a-SiO2 slab with 4.1 surface OH per nm², reaction ethanedithiol → C2H5S2* + H* (by S-H scission, opening one of the surface's Si-O bonds; ethanedithiol = 1,2-ethanedithiol), surface cell area 1.45 nm², p = 10 Pa
functional: transition-state theory on HSE06-D3(BJ)//r²SCAN+rVV10
remark: r2SCAN+rVV10 missed its lab check on sticking probabilities; one patch of a glass that a learned potential made; the product can fall back, so it assumes a further step that takes 1 s; the slab has a lower form
log10(net TOF / s⁻¹) at 150 °C, without competing reactions: -7.5
log10(net TOF / s⁻¹) at 250 °C, without competing reactions: -8.7
log10(net TOF / s⁻¹) at 350 °C, without competing reactions: -9.5
log10(net TOF / s⁻¹) at 450 °C, without competing reactions: -10.0

β-Si3N4(0001) with 6.0 Si-H/nm² and 6.0 NH/nm², reaction Si-H* + RuO4 → Si-(RuO4·H)*, surface cell area 1.50 nm², p = 10 Pa
functional: transition-state theory on HSE06-D3(BJ)//r²SCAN+rVV10
remark: r2SCAN+rVV10 missed its lab check on sticking probabilities; an electron probably moves on adsorption
log10(net TOF / s⁻¹) at 150 °C, without competing reactions: 3.7
log10(net TOF / s⁻¹) at 250 °C, without competing reactions: 3.2
log10(net TOF / s⁻¹) at 350 °C, without competing reactions: 2.9
log10(net TOF / s⁻¹) at 450 °C, without competing reactions: 2.7

amorphous Al2O3 with 7.2 OH per nm², reaction [C6H5N]H* + MoCp2H2 → [C6H5N]MoH(C5H5)2* + H2 (MoCp2H2 = bis(cyclopentadienyl)dihydridomolybdenum) at a full inhibitor layer of aniline (bound by aniline + OH* → C6H6N* + H2O; 4.5 per nm²), 1.11 nm² cell, gas at 10 Pa
functional: transition-state theory on optB88-vdW//r²SCAN+rVV10
remark: not checked against measurements; from a constrained structure, not a true saddle; one patch of a glass that a learned potential made; the final products' energy is unknown; the slab has a lower form; with estimated vibrations
log10(net TOF / s⁻¹) at 150 °C, without competing reactions: -67.1
log10(net TOF / s⁻¹) at 250 °C, without competing reactions: -54.4
log10(net TOF / s⁻¹) at 350 °C, without competing reactions: -45.8

a-HfO2 slab with 6.7 surface OH per nm², reaction O-H* + HfCp(NMe2)3 → O-Hf(C5H5)(NMe2)2* + HNMe2 (HfCp(NMe2)3 = (cyclopentadienyl)tris(dimethylamido)hafnium) at a full inhibitor layer of isopropanol (bound by iPrOH + OH* → C3H7O* + H2O; 5.0 per nm²), surface cell area 1.19 nm², p = 10 Pa
functional: transition-state theory on optB88-vdW//r²SCAN+rVV10
remark: not checked against measurements; a surface atom is drawn up, over an unknown barrier; from a constrained structure, not a true saddle; one patch of a glass that a learned potential made; the final products' energy is unknown; with estimated vibrations
log10(net TOF / s⁻¹) at 150 °C, without competing reactions: -72.3
log10(net TOF / s⁻¹) at 250 °C, without competing reactions: -59.8
log10(net TOF / s⁻¹) at 350 °C, without competing reactions: -51.4

bare (0001) face of ruthenium, reaction HfCp(NMe2)3 → C11H22HfN3* + H* (by C-H scission; HfCp(NMe2)3 = (cyclopentadienyl)tris(dimethylamido)hafnium) at a full inhibitor layer of methanesulfonic acid (bound by MeSO3H → CH3SO3* + ½ H2; 5.7 per nm²), surface cell area 1.57 nm², p = 10 Pa
functional: transition-state theory on r²SCAN+rVV10
remark: not checked against measurements; a higher saddle may lie on the way; a product has no bond to the surface, and might desorb; an inhibitor lifts off the surface, over an unknown barrier; assumes that the H is carried off; includes a rearrangement of the surface; the inhibitors move aside, over an unknown barrier; with estimated vibrations
log10(net TOF / s⁻¹) at 150 °C, without competing reactions: -13.3
log10(net TOF / s⁻¹) at 250 °C, without competing reactions: -12.1
log10(net TOF / s⁻¹) at 350 °C, without competing reactions: -11.3

a-TiO2 slab with 4.1 surface OH per nm², reaction HfCl4 → HfCl4* (between the inhibitors) at a full inhibitor layer of 3-hexyne (bound by hexyne + H* → C6H11*; 2.7 per nm²), surface cell area 1.46 nm², p = 10 Pa
functional: transition-state theory on r²SCAN+rVV10
remark: not checked against measurements; a lower path may exist; from a constrained structure, not a true saddle; one patch of a glass that a learned potential made; the top may be a constrained point on the way into the layer; with estimated vibrations
log10(net TOF / s⁻¹) at 150 °C, without competing reactions: -6.7
log10(net TOF / s⁻¹) at 250 °C, without competing reactions: -2.8
log10(net TOF / s⁻¹) at 350 °C, without competing reactions: -0.6

bare CoSi2(111), ending in a Si-Co-Si trilayer, reaction HfCl4 → HfCl3* + Cl*, 1.10 nm² cell, gas at 10 Pa
functional: transition-state theory on rev-vdW-DF2//r²SCAN+rVV10
remark: this method missed its lab check on sticking probabilities; a higher saddle may lie on the way; an unconfirmed saddle; the product can fall back, so it assumes a further step that takes 1 s; with estimated vibrations
log10(net TOF / s⁻¹) at 150 °C, without competing reactions: -2.6
log10(net TOF / s⁻¹) at 250 °C, without competing reactions: -4.6
log10(net TOF / s⁻¹) at 350 °C, without competing reactions: -6.0
log10(net TOF / s⁻¹) at 450 °C, without competing reactions: -6.9

bare (110) face of molybdenum, reaction Mo(CO)6 → Mo(CO)5* + CO* at a full inhibitor layer of 2,2,6,6-tetramethyl-3,5-heptanedione (enol) (bound by Hthd → C11H19O2* + ½ H2; 1.3 per nm²), less one molecule per cell,, surface cell area 1.54 nm², p = 10 Pa
functional: transition-state theory on r²SCAN+rVV10
remark: not checked against measurements; from a constrained structure, not a true saddle; with estimated vibrations
log10(net TOF / s⁻¹) at 150 °C, without competing reactions: 4.2
log10(net TOF / s⁻¹) at 250 °C, without competing reactions: 4.1
log10(net TOF / s⁻¹) at 350 °C, without competing reactions: 4.0